{"compound": "La4Al3In", "space_group": "C2/m", "method": "DFT-PBEsol", "electronic density of states near the Fermi level (within about 0.2 eV) [states/eV per atom]": 0.547, "arithmetic mean of the Voigt and Reuss shear moduli [GPa]": 33.76, "Young's modulus (Voigt–Reuss–Hill average) [GPa]": 84.38, "isotropic Poisson ratio (VRH)": 0.250, "longitudinal sound speed in the polycrystalline material [km s⁻¹]": 4.127, "isotropic aggregate VS [km s⁻¹]": 2.384}
{"compound": "Cu2 Ge1 S2 Se2 Zn1", "space_group": "C2, monoclinic", "method": "DFT-HSE06", "volume per atom [Å^3/atom]": 20.4}
{"compound": "CsNaBi2Ti4O12", "space_group": "Amm2", "system": "-1.5% biaxial strain in the (001) plane, other dimensions held", "method": "DFT-PBEsol", "remark": "doubtful", "hole conductivity effective mass (directional harmonic mean) [m_e]": 1.454}
{"compound": "Mo1 Nb1 Se1 Te3", "space_group": "P-6m2, hexagonal", "system": "-1.5% strain applied along the [1-100] axis", "method": "DFT (LDA)", "electronic density of states near the Fermi level (within about 0.4 eV) [states/eV per atom]": 0.551}
{"compound": "Cu3AuAg2Zn8", "space_group": "Pm", "method": "DFT-r2SCAN", "remark": "doubtful: the cell's symmetry or starting geometry may have kept it from a lower structure", "volume per atom [Å^3/atom]": 14.9}
{"compound": "Sc-Li-In compound ScLiIn2", "space_group": "P4/mmm, tetragonal", "method": "MACE-MPA-0 (machine-learned potential)", "remark": "doubtful: it relaxed to a cell whose proportions differ from the given one's by over 8%", "stiffness matrix element C44 [GPa]": 48.26, "isotropic Poisson ratio (VRH)": 0.276, "longitudinal sound speed in the polycrystalline material [km s⁻¹]": 3.835, "isotropic aggregate VS [km s⁻¹]": 2.132, "Debye temperature from elastic constants [K]": 253.4}
{"compound": "Cd3PbSe4 (cadmium lead selenide)", "space_group": "Pm-3m, cubic", "method": "DFT-PBEsol", "E_form [eV atom⁻¹]": -0.45}
{"compound": "Nb3 S1 Se1", "space_group": "Cmcm, orthorhombic", "method": "r2SCAN+D3(BJ)", "remark": "doubtful", "electronic density of states near the Fermi level (within about 0.2 eV) [states/eV per atom]": 0.486}
{"compound": "Mn-Co-Pd compound Mn2CoPd", "space_group": "P4/mmm, tetragonal", "method": "PET-OMat-S (machine-learned potential)", "bulk modulus B [GPa]": 152}
{"compound": "IrAuF6", "space_group": "R-3", "method": "BLYP", "volume per atom [Å^3/atom]": 16.0}
{"compound": "S2 Se1 Te3 Zn6", "space_group": "P1, triclinic", "system": "under 1 GPa pressure", "method": "r2SCANh", "calculated minimum vertical band gap [eV]": 2.290}
{"compound": "CsTlCu2F4", "space_group": "I222", "method": "PET-MAD-S 1.6+D3(BJ) (machine-learned potential)", "volume per atom [Å^3/atom]": 19.5}
{"compound": "C8H6N2O2Se4", "space_group": "P-1, triclinic", "system": "biaxially strained by +1.6% in the (100) plane, cell otherwise fixed", "method": "N12-SX", "calculated minimum vertical band gap [eV]": 1.417}
{"compound": "alpha-B", "space_group": "R-3m", "system": "+1.6% biaxial strain in the (11-20) plane", "method": "DFT (LDA)", "hole conductivity effective mass (directional harmonic mean) [m_e]": 0.304, "experimental value": "unstrained B (β-rhombohedral, R-3m): hole mass = 1.8 m_e"}
{"compound": "C2 Se1 Sn1 Zr4", "space_group": "P-6m2, hexagonal", "method": "DFT-r2SCAN", "volume per atom [Å^3/atom]": 17.3}
{"compound": "C6H16O14", "space_group": "P-1, triclinic", "system": "(001) biaxial strain, ε = -1.5%", "method": "rVV10", "a-axis lattice constant [Å]": 6.044, "b lattice parameter [Å]": 6.839, "c-axis length [Å]": 7.298, "crystallographic density Dx [g/cm^3]": 2.000, "average nearest-neighbor distance ⟨dNN⟩ [Å]": 1.063, "distance from hydrogen to the closest atom in its first coordination shell [Å]": 0.984}